First-principles data

PBEsol run on ScHfP2 (R-3m, no. 166) finished: lattice constant a = 3.676 Å, lattice constant c = 18.12 Å, density = 6.704 g/cm³, mean distance to the nearest neighbour = 2.602 Å
r2SCAN run on RuInO4 (P2_1/c, no. 14), +1.5% isotropic strain within the (001) plane finished: lattice constant a = 5.770 Å, lattice constant b = 4.829 Å, lattice constant c = 5.550 Å, density = 6.444 g/cm³, mean distance to the nearest neighbour = 1.972 Å, shortest distance from O to its first shell of neighbours = 1.924 Å
r2SCAN run on ordered Ga0.2In0.8As0.2Sb0.8 (R3m, no. 160), [0001] axis strained uniaxially by +1.5% finished: lattice constant a = 4.510 Å, lattice constant c = 56.29 Å, density = 5.482 g/cm³, mean distance to the nearest neighbour = 2.755 Å, shortest distance from In to its first shell of neighbours = 2.667 Å, longest distance from In to its first shell of neighbours = 2.850 Å
r2SCAN run on Hf2NiCu3AlGa (P3m1, no. 156), under 7.5 GPa finished: lattice constant a = 4.079 Å, lattice constant c = 15.57 Å, density = 10.41 g/cm³, mean distance to the nearest neighbour = 2.480 Å, shortest distance from Hf to its first shell of neighbours = 2.559 Å, longest distance from Hf to its first shell of neighbours = 3.121 Å